DFT results

compound; system; theory; remark; energy relative to the wurtzite film [meV per formula unit]
layered hexagonal (held flat) AlN with Y on 33.3% of the cation sites; clamped to the wurtzite phase's (0001) plane at 0% biaxial strain, one quasi-random Al32Y16N48 cell; HSE06 on r2SCAN+rVV10 geometries; not checked against measurements; 325.7
layered hexagonal GaN doped with 8.33 cat% In, held flat; clamped to the wurtzite phase's (0001) plane at +2% biaxial strain, one quasi-random Ga44In4N48 cell; DFT-PBEsol; not checked against measurements; 450.4